DFT results

According to DFT-r2SCAN, C2 Mo3 (R-3c, #167) has a K0 of 312 GPa.
At the DFT-r2SCAN level, B6 Bi3 O14 (P1, #1) shows a K0 of 72 GPa.
At the DFT-r2SCAN level, Cr1 Si3 Ti4 (I4/mcm, #140) shows a K0 of 142 GPa.
According to DFT-r2SCAN, Ge5 Si11 (Cm, #8) has a K0 of 89 GPa.
At the r2SCAN+U level, Cl2 Co3 O10 Se4 (C2/m, #12) shows a K0 of 43 GPa.
At the DFT-r2SCAN level, Mg2In6Ga (C2/m) shows a K0 of 46 GPa.
At the DFT-r2SCAN level, Nb2 Ta5 W5 (C2/m, #12) shows a K0 of 242 GPa.
According to DFT-r2SCAN, Au4 Ca1 Ga1 Zn2 (R-3m, #166) has a K0 of 80 GPa.
According to DFT-r2SCAN, Ir1 Pt3 Si4 (Pm, #6) has a K0 of 206 GPa.
According to DFT-r2SCAN, Ca2 In1 Si2 (Cmmm, #65) has a K0 of 49 GPa.
At the DFT-r2SCAN level, Cs2 In2 O16 Te6 (P-1, #2) shows a K0 of 33 GPa.
According to DFT-r2SCAN, Ag1 Mn3 Pd4 (Pmmm, #47) has a K0 of 141 GPa.
At the r2SCAN+rVV10 level, BaMo6Te3S3 (P-6) shows a K0 of 47 GPa.
At the DFT-r2SCAN level, Dy1 Li3 Sb2 (P-3m1, #164) shows a K0 of 47 GPa.
According to DFT-r2SCAN, Ga2 Mg1 Sr4 (R-3m, #166) has a K0 of 24 GPa.
According to DFT-r2SCAN, Ga6 Pd7 Zr4 (Im-3m, #229) has a K0 of 150 GPa.
According to DFT-r2SCAN, Cu1 Ru1 Zr4 (Cmmm, #65) has a K0 of 131 GPa.
According to r2SCAN+rVV10, chalcopyrite silver gallium diselenide (I-42d, #122) has a K0 of 60 GPa. When it is measured, the bulk modulus is 59.8 GPa (chalcopyrite).
At the DFT-r2SCAN level, Sr2IrZn3Ga4 (P-4m2) shows a K0 of 69 GPa.
At the DFT-r2SCAN level, DyAuPb (F-43m) shows a K0 of 82 GPa.
According to DFT-r2SCAN, PdZrF6 (P-31c) has a K0 of 33 GPa.
At the DFT-r2SCAN level, Al4 Au1 Ba3 (Pmmn, #59) shows a K0 of 31 GPa.
At the DFT-r2SCAN level, Au3 La1 O12 Sc4 (Im-3, #204) shows a K0 of 189 GPa.
At the DFT-r2SCAN level, Sr2GdRuO6 (C2/m) shows a K0 of 146 GPa.
At the DFT-r2SCAN level, sodium tetrafluorobromate(III) (NaBrF4) (I4/mcm, #140) shows a K0 of 34 GPa.
According to DFT-r2SCAN, Zr2GaC (R3m) has a K0 of 133 GPa.
At the r2SCAN+U level, F5 O2 V3 (Immm, #71) shows a K0 of 56 GPa.
At the DFT-r2SCAN level, Ba2 Br2 Cu3 O4 (I4/mmm, #139) shows a K0 of 56 GPa.
According to DFT-r2SCAN, Hf1 Ru1 Sc4 (P4/mmm, #123) has a K0 of 76 GPa.
At the DFT-r2SCAN level, Al7 Mn5 Y1 (Cm, #8) shows a K0 of 88 GPa.
At the DFT-r2SCAN level, I2 Li1 O8 V1 (P21/c, #14) shows a K0 of 45 GPa.
At the DFT-r2SCAN level, BiGaO3 (R3c) shows a K0 of 117 GPa.